With PBEsol on r²SCAN+rVV10 geometries, we obtain for a free-standing (010) film of 6 cation layers cut from polar orthorhombic (Pca21) Hf0.5Zr0.5O2 (polar axis c, Hf and Zr in alternate planes, with 1 HCl taken up on each face per 27 Å² cell) (remark: not checked against measurements; the bare film is only metastable) an energy change from the bare film (per HCl taken up, negative if favorable) of -1.941 eV.

With PBEsol on r²SCAN+rVV10 geometries, we obtain for a substrate-free HfO<sub>2</sub> film 6 cation layers thick, cut parallel to the (100) plane of the antipolar Pbca crystal (planes indexed using lattice constants 10.0, 5.2, 5.0 Å, after adsorption of 3 H<sub>2</sub>O on each face of the 26 Å² cell) (remark: the same calculation in r2SCAN+rVV10 missed its lab check; the bare film is only metastable) an energy change from the bare film (per H2O taken up, negative if favorable) of -1.365 eV.

With r²SCAN+rVV10, we obtain for a freestanding ZrO<sub>2</sub> membrane with (112) faces and 8 cation layers, derived from the tetragonal P42/nmc polymorph (indexed with a = 3.6 Å, b = 3.6 Å, c = 5.2 Å, 1 × (O → NH) per 37 Å² on each surface) (remark: not checked against measurements; the bare film is only metastable) an energy change from the bare film (per O replaced by NH, taking up NH3 and giving off H2O, negative if favorable) of 0.916 eV.